First-principles data

## amorphous InGaO_x (In/Ga = 1/2), Ga atom (neighbours O at 1.80, 1.86 and 1.89 Å; nearest metal Ga at 2.92 Å; 1.84 Å from the defect) with the most spin in its sphere at an O vacancy (charge +1; the missing O was bonded to 1 In and 3 Ga; nearest metals Ga at 1.8 Å, Ga at 1.8 Å, Ga at 2.3 Å, In at 2.8 Å and Ga at 3.1 Å)
HSE06 on r2SCAN geometries results
remark: a learned potential made the glass; this form is never the stable one in HSE06
s-projected atomic spin population (PAW sphere): 0.113 electrons
p-orbital spin population in the atom's PAW sphere: 0.116 electrons
d component of the site-projected spin magnetisation (PAW sphere): 0.009 electrons

## amorphous In-Ga-Zn oxide (In:Ga:Zn = 3:2:1), O atom (neighbours Ga at 1.84 Å (which has 4 O), Ga at 1.88 Å (4 O), Zn at 2.02 Å (5 O); H at 2.22 Å; 2.22 Å from the defect) at interstitial H (charge 0; as H on metal; nearest metals Zn at 1.7 Å, Zn at 2.3 Å, Ga at 2.9 Å, Ga at 3.2 Å and Ga at 3.3 Å)
DFT (r2SCAN) results
remark: a learned potential made the glass; the structure isn't a minimum in HSE06; this form is never the stable one in HSE06
s-projected atomic spin population (PAW sphere): 0.005 electrons
p-orbital spin population in the atom's PAW sphere: 0.092 electrons

## amorphous In-Zn oxide (In:Zn = 1:1), In atom (neighbours O at 2.15, 2.19, 2.20, 2.21, 2.21 and 2.29 Å; nearest metal Zn at 2.98 Å; 5.6 Å from the defect) at an O vacancy (charge +1; the missing O was bonded to 2 In and 1 Zn; nearest metals In at 2.0 Å, Zn at 2.1 Å, In at 2.3 Å, In at 3.1 Å and Zn at 3.8 Å)
LAK on r2SCAN geometries results
remark: a learned potential made the glass; it may ionize in a larger cell; this form is never the stable one in HSE06
s-projected atomic spin population (PAW sphere): 0.002 electrons
p-orbital spin population in the atom's PAW sphere: 0.001 electrons
d component of the site-projected spin magnetisation (PAW sphere): 0.001 electrons

## amorphous InGaO_x (In/Ga = 1/5), O atom (neighbours Ga at 1.83 Å (which has 4 O), Ga at 1.86 Å (3 O), In at 2.15 Å (6 O); 2.68 Å from the defect) at an O vacancy (charge +1; the missing O was bonded to 3 Ga; nearest metals Ga at 1.8 Å, Ga at 2.2 Å, Ga at 2.2 Å, Ga at 2.7 Å and Ga at 3.4 Å)
DFT (r2SCAN) results
remark: a learned potential made the glass; this form is never the stable one in HSE06
s-projected atomic spin population (PAW sphere): 0.008 electrons
p-orbital spin population in the atom's PAW sphere: 0.051 electrons

## amorphous Ga2O3 (a-Ga2O3), O atom (neighbours Ga at 1.78 Å (which has 4 O), Ga at 1.78 Å (3 O); 3.3 Å from the defect) at an O vacancy (charge +1; the missing O was bonded to 4 Ga; nearest metals Ga at 1.7 Å, Ga at 2.1 Å, Ga at 2.2 Å, Ga at 2.3 Å and Ga at 3.3 Å)
DFT (r2SCAN) results
remark: a learned potential made the glass; this form is never the stable one in HSE06
s-projected atomic spin population (PAW sphere): 0.003 electrons
p-orbital spin population in the atom's PAW sphere: 0.053 electrons

## amorphous InGaZnO_x (In/Ga/Zn molar ratio 3/1/2), H atom (neighbours Zn at 1.74 Å (which has 4 O), In at 1.87 Å (5 O), In at 2.37 Å (5 O); nearest O at 2.60 and 2.63 Å) at an O vacancy holding one H (charge 0; as H on metal; the missing O was bonded to 2 In, 1 Ga and 1 Zn; nearest metals Zn at 1.9 Å, Ga at 2.0 Å, In at 2.1 Å, In at 2.2 Å and Ga at 3.7 Å)
HSE06 on r2SCAN geometries results
remark: a learned potential made the glass; it may ionize in a larger cell; this form is never the stable one in HSE06
s-projected atomic spin population (PAW sphere): 0.014 electrons

## amorphous InGaZnO4 of low density (5.53 g/cm³), O atom (neighbours Zn at 1.97 Å (which has 4 O), In at 2.02 Å (5 O), In at 2.11 Å (5 O); H at 1.98 Å; 1.98 Å from the defect) with the most spin in its sphere at interstitial H (charge 0; as H on metal; nearest metals In at 2.1 Å, In at 2.7 Å, In at 2.8 Å, Zn at 3.0 Å and In at 3.4 Å)
LAK on r2SCAN geometries results
remark: a learned potential made the glass; this form is never the stable one in HSE06
s-projected atomic spin population (PAW sphere): 0.010 electrons
p-orbital spin population in the atom's PAW sphere: 0.284 electrons

## amorphous InGaZnO_x (In/Ga/Zn molar ratio 1/3/2), O atom (neighbours Ga at 1.83 Å (which has 4 O), Zn at 1.96 Å (5 O), In at 2.04 Å (4 O); 2.84 Å from the defect) at an O vacancy (charge +1; the missing O was bonded to 2 In, 1 Ga and 1 Zn; nearest metals In at 2.0 Å, In at 2.0 Å, Ga at 2.2 Å, Zn at 2.5 Å and Zn at 3.6 Å)
HSE06 on r2SCAN geometries results
remark: a learned potential made the glass; this form is never the stable one in HSE06
s-projected atomic spin population (PAW sphere): 0.007 electrons
p-orbital spin population in the atom's PAW sphere: 0.054 electrons

## amorphous InGaZnO_x (In/Ga/Zn molar ratio 1/2/1), O atom (neighbours Ga at 1.85 Å (which has 4 O), Ga at 1.88 Å (4 O), Zn at 2.05 Å (5 O); 2.89 Å from the defect) at an O vacancy holding one H (charge 0; as H on metal; the missing O was bonded to 1 In and 2 Ga; nearest metals In at 1.7 Å, Ga at 1.8 Å, In at 2.7 Å, Ga at 2.8 Å and Ga at 3.3 Å)
HSE06 on r2SCAN geometries results
remark: a learned potential made the glass; it may ionize in a larger cell; this form is never the stable one in HSE06
s-projected atomic spin population (PAW sphere): 0.011 electrons
p-orbital spin population in the atom's PAW sphere: 0.055 electrons

## amorphous In-Zn oxide (In:Zn = 5:1), In atom (neighbours O at 2.04, 2.08, 2.08 and 2.17 Å; nearest metal Zn at 3.04 Å; 2.03 Å from the defect) at an O vacancy (charge +1; the missing O was bonded to 3 In; nearest metals In at 1.8 Å, In at 2.0 Å, In at 2.2 Å, In at 3.6 Å and In at 3.6 Å)
HSE06 on r2SCAN geometries results
remark: a learned potential made the glass; this form is never the stable one in HSE06
s-projected atomic spin population (PAW sphere): 0.008 electrons
p-orbital spin population in the atom's PAW sphere: 0.012 electrons
d component of the site-projected spin magnetisation (PAW sphere): 0.011 electrons

## amorphous InGaZnO_x (In/Ga/Zn molar ratio 1/4/1), In atom (neighbours O at 2.11, 2.11, 2.13, 2.16, 2.30 and 2.33 Å; nearest metal Ga at 3.03 Å; 3.62 Å from the defect) at an O vacancy (charge +1; the missing O was bonded to 2 Ga and 1 Zn; nearest metals Zn at 1.8 Å, Ga at 1.8 Å, Ga at 2.3 Å, Zn at 3.5 Å and In at 3.6 Å)
DFT (r2SCAN) results
remark: a learned potential made the glass; this form is never the stable one in HSE06
s-projected atomic spin population (PAW sphere): 0.001 electrons
p-orbital spin population in the atom's PAW sphere: 0.000 electrons
d component of the site-projected spin magnetisation (PAW sphere): 0.000 electrons

## amorphous Ga-Zn oxide (Ga:Zn = 1:2), H atom (neighbours Zn at 1.78 Å (which has 4 O), Zn at 1.81 Å (3 O), Zn at 1.98 Å (4 O); nearest O at 2.46 and 2.54 Å) at interstitial H (charge 0; as H on metal; nearest metals Zn at 1.8 Å, Zn at 1.8 Å, Zn at 2.0 Å, Zn at 2.6 Å and Ga at 2.8 Å)
DFT (r2SCAN) results
remark: a learned potential made the glass; the structure isn't a minimum in HSE06; this form is never the stable one in HSE06
s-projected atomic spin population (PAW sphere): 0.146 electrons

## amorphous In-Zn oxide (In:Zn = 1:2), In atom (neighbours O at 2.08, 2.14, 2.14, 2.18 and 2.24 Å; nearest metal Zn at 2.93 Å; 7.38 Å from the defect) at an O vacancy (charge +1; the missing O was bonded to 1 In and 3 Zn; nearest metals In at 2.2 Å, Zn at 2.4 Å, Zn at 2.5 Å, Zn at 2.6 Å and Zn at 3.3 Å)
LAK on r2SCAN geometries results
remark: a learned potential made the glass; the structure isn't a minimum in HSE06; it may ionize in a larger cell; this form is never the stable one in HSE06
s-projected atomic spin population (PAW sphere): 0.000 electrons
p-orbital spin population in the atom's PAW sphere: 0.000 electrons
d component of the site-projected spin magnetisation (PAW sphere): 0.000 electrons

## amorphous Ga-Zn oxide (Ga:Zn = 5:1), Ga atom (neighbours O at 1.83, 1.93 and 2.05 Å; nearest metal Ga at 3.18 Å; 1.82 Å from the defect) with the most spin in its sphere at an O vacancy (charge +1; the missing O was bonded to 3 Ga; nearest metals Ga at 1.8 Å, Ga at 2.1 Å, Ga at 2.6 Å, Ga at 3.1 Å and Ga at 3.1 Å)
LAK on r2SCAN geometries results
remark: a learned potential made the glass; this form is never the stable one in HSE06
s-projected atomic spin population (PAW sphere): 0.218 electrons
p-orbital spin population in the atom's PAW sphere: 0.114 electrons
d component of the site-projected spin magnetisation (PAW sphere): 0.000 electrons

## amorphous GaZnO_x (Ga/Zn = 1/5), O atom (neighbours Zn at 1.85 Å (which has 3 O), Zn at 1.89 Å (4 O), Zn at 1.89 Å (4 O); 3.14 Å from the defect) at interstitial H (charge 0; as H on metal; nearest metals Zn at 1.7 Å, Zn at 1.8 Å, Zn at 3.1 Å, Zn at 3.3 Å and Ga at 3.3 Å)
DFT (r2SCAN) results
remark: a learned potential made the glass; the structure isn't a minimum in HSE06; this form is never the stable one in HSE06
s-projected atomic spin population (PAW sphere): 0.002 electrons
p-orbital spin population in the atom's PAW sphere: 0.069 electrons

## amorphous In-Ga-Zn oxide (In:Ga:Zn = 1:1:2), O atom (neighbours Zn at 1.86 Å (which has 3 O), Zn at 2.06 Å (5 O), Zn at 2.08 Å (4 O), Zn at 2.18 Å (4 O); 3.28 Å from the defect) at an O vacancy (charge +1; the missing O was bonded to 2 In and 2 Zn; nearest metals Zn at 2.0 Å, In at 2.1 Å, In at 2.3 Å, Zn at 2.5 Å and In at 3.2 Å)
DFT (r2SCAN) results
remark: a learned potential made the glass; this form is never the stable one in HSE06
s-projected atomic spin population (PAW sphere): 0.003 electrons
p-orbital spin population in the atom's PAW sphere: 0.035 electrons

## amorphous GaZnO_x (Ga/Zn = 2/1), O atom (neighbours Ga at 1.83 Å (which has 4 O), Ga at 1.86 Å (3 O), Zn at 2.07 Å (4 O); 2.73 Å from the defect) at an O vacancy (charge +1; the missing O was bonded to 3 Ga; nearest metals Ga at 1.6 Å, Ga at 1.9 Å, Ga at 2.2 Å, Zn at 3.4 Å and Ga at 3.5 Å)
HSE06 on r2SCAN geometries results
remark: a learned potential made the glass; this form is never the stable one in HSE06
s-projected atomic spin population (PAW sphere): 0.004 electrons
p-orbital spin population in the atom's PAW sphere: 0.053 electrons

## amorphous InGaZnO_x (In/Ga/Zn molar ratio 1/3/6), In atom (neighbours O at 2.12, 2.13, 2.18, 2.24, 2.25 and 2.33 Å; nearest metal Zn at 2.94 Å; 4.27 Å from the defect) at an O vacancy (charge +1; the missing O was bonded to 1 Ga and 3 Zn; nearest metals Ga at 1.7 Å, Zn at 2.1 Å, Zn at 2.4 Å, Zn at 2.7 Å and Zn at 3.3 Å)
LAK on r2SCAN geometries results
remark: a learned potential made the glass; this form is never the stable one in HSE06
s-projected atomic spin population (PAW sphere): 0.003 electrons
p-orbital spin population in the atom's PAW sphere: 0.002 electrons
d component of the site-projected spin magnetisation (PAW sphere): 0.001 electrons

## amorphous In-Ga-Zn oxide (In:Ga:Zn = 2:1:3), O atom (neighbours Ga at 1.85 Å (which has 3 O), Zn at 1.90 Å (3 O), Zn at 1.97 Å (4 O); 3.13 Å from the defect) at an O vacancy (charge +1; the missing O was bonded to 1 Ga and 2 Zn; nearest metals Ga at 1.7 Å, Zn at 2.0 Å, Zn at 2.1 Å, Zn at 3.0 Å and Ga at 3.5 Å)
DFT (r2SCAN) results
remark: a learned potential made the glass; this form is never the stable one in HSE06
s-projected atomic spin population (PAW sphere): 0.004 electrons
p-orbital spin population in the atom's PAW sphere: 0.059 electrons

## amorphous InGaO_x (In/Ga = 2/1), H atom (neighbours In at 2.12 Å (which has 6 O); nearest O at 1.87 and 2.76 Å) with the most spin in its sphere at interstitial H (charge 0; as H on metal; nearest metals In at 2.1 Å, Ga at 2.7 Å, In at 2.8 Å, In at 3.2 Å and Ga at 3.2 Å)
DFT (r2SCAN) results
remark: a learned potential made the glass; the structure isn't a minimum in HSE06; this form is never the stable one in HSE06
s-projected atomic spin population (PAW sphere): 0.258 electrons

## amorphous InZnO_x (In/Zn = 2/1), In atom (neighbours O at 2.02, 2.04, 2.29, 2.30 and 2.31 Å; nearest metal Zn at 3.11 Å; 5.12 Å from the defect) at an O vacancy holding one H (charge 0; as H on metal; the missing O was bonded to 3 In; nearest metals In at 1.7 Å, Zn at 2.4 Å, In at 2.5 Å, Zn at 2.5 Å and Zn at 3.2 Å)
DFT (r2SCAN) results
remark: a learned potential made the glass; the structure isn't a minimum in HSE06; it may ionize in a larger cell; this form is never the stable one in HSE06
s-projected atomic spin population (PAW sphere): 0.001 electrons
p-orbital spin population in the atom's PAW sphere: 0.000 electrons
d component of the site-projected spin magnetisation (PAW sphere): 0.000 electrons

## amorphous InGaZnO_x (In/Ga/Zn molar ratio 5/1/3), In atom (neighbours O at 2.09, 2.12, 2.14, 2.17 and 2.29 Å; nearest metal In at 3.03 Å; 2.27 Å from the defect) at an O vacancy (charge +1; the missing O was bonded to 4 In; nearest metals In at 2.0 Å, In at 2.0 Å, In at 2.3 Å, In at 3.6 Å and In at 3.7 Å)
LAK on r2SCAN geometries results
remark: a learned potential made the glass; it may ionize in a larger cell; this form is never the stable one in HSE06
s-projected atomic spin population (PAW sphere): 0.011 electrons
p-orbital spin population in the atom's PAW sphere: 0.018 electrons
d component of the site-projected spin magnetisation (PAW sphere): 0.008 electrons

## amorphous InZnO_x (In/Zn = 1/3), O atom (neighbours Zn at 1.93 Å (which has 4 O), Zn at 1.96 Å (3 O), Zn at 1.98 Å (4 O), In at 2.18 Å (5 O); 2.78 Å from the defect) at interstitial H (charge 0; as H on metal; nearest metals Zn at 1.6 Å, Zn at 1.7 Å, Zn at 2.8 Å, In at 2.9 Å and Zn at 3.4 Å)
DFT (r2SCAN) results
remark: a learned potential made the glass; the structure isn't a minimum in HSE06; this form is never the stable one in HSE06
s-projected atomic spin population (PAW sphere): 0.002 electrons
p-orbital spin population in the atom's PAW sphere: 0.088 electrons

## amorphous InGaO_x (In/Ga = 3/1), In atom (neighbours O at 2.09, 2.13, 2.14, 2.15 and 2.24 Å; nearest metal Ga at 2.98 Å; 2.21 Å from the defect) at an O vacancy (charge +1; the missing O was bonded to 1 In and 2 Ga; nearest metals Ga at 1.7 Å, Ga at 2.2 Å, In at 2.2 Å, In at 3.2 Å and Ga at 3.2 Å)
LAK on r2SCAN geometries results
remark: a learned potential made the glass; this form is never the stable one in HSE06
s-projected atomic spin population (PAW sphere): 0.008 electrons
p-orbital spin population in the atom's PAW sphere: 0.021 electrons
d component of the site-projected spin magnetisation (PAW sphere): 0.016 electrons

## amorphous In-Ga oxide (In:Ga = 1:1), H atom (neighbours Ga at 1.64 Å (which has 4 O), In at 2.14 Å (5 O); nearest O at 2.49 and 2.56 Å) at an O vacancy holding one H (charge 0; as H on metal; the missing O was bonded to 1 In and 2 Ga; nearest metals In at 1.6 Å, Ga at 2.0 Å, Ga at 2.7 Å, Ga at 3.5 Å and In at 3.7 Å)
HSE06 on r2SCAN geometries results
remark: a learned potential made the glass; this form is never the stable one in HSE06
s-projected atomic spin population (PAW sphere): 0.003 electrons

## amorphous InGaZnO_x (In/Ga/Zn molar ratio 1/1/4), Zn atom (neighbours O at 1.96, 2.00 and 2.07 Å; nearest metal Zn at 2.71 Å; 1.64 Å from the defect) with the most spin in its sphere at an O vacancy (charge +1; the missing O was bonded to 1 In and 2 Zn; nearest metals Zn at 1.6 Å, Zn at 1.7 Å, Zn at 2.7 Å, In at 3.0 Å and In at 3.1 Å)
HSE06 on r2SCAN geometries results
remark: a learned potential made the glass; it may ionize in a larger cell; this form is never the stable one in HSE06
s-projected atomic spin population (PAW sphere): 0.082 electrons
p-orbital spin population in the atom's PAW sphere: 0.061 electrons
d component of the site-projected spin magnetisation (PAW sphere): 0.002 electrons

## amorphous In-Ga-Zn oxide (In:Ga:Zn = 3:1:1), H atom (neighbours In at 1.72 Å (which has 4 O), In at 2.18 Å (4 O); nearest O at 2.11 and 2.61 Å) at an O vacancy holding one H (charge 0; as H on metal; the missing O was bonded to 3 In and 1 Ga; nearest metals Ga at 1.6 Å, In at 2.3 Å, In at 2.5 Å, In at 3.6 Å and Ga at 3.8 Å)
HSE06 on r2SCAN geometries results
remark: a learned potential made the glass; it may ionize in a larger cell; this form is never the stable one in HSE06
s-projected atomic spin population (PAW sphere): 0.021 electrons

## amorphous InZnO_x (In/Zn = 1/5), O atom (neighbours Zn at 1.97 Å (which has 4 O), In at 2.13 Å (4 O), Zn at 2.23 Å (5 O), In at 2.23 Å (4 O); 2.23 Å from the defect) at an O vacancy (charge +1; the missing O was bonded to 3 In; nearest metals In at 2.0 Å, In at 2.0 Å, In at 2.2 Å, Zn at 3.2 Å and Zn at 3.2 Å)
LAK on r2SCAN geometries results
remark: a learned potential made the glass; it may ionize in a larger cell; this form is never the stable one in HSE06
s-projected atomic spin population (PAW sphere): 0.007 electrons
p-orbital spin population in the atom's PAW sphere: 0.062 electrons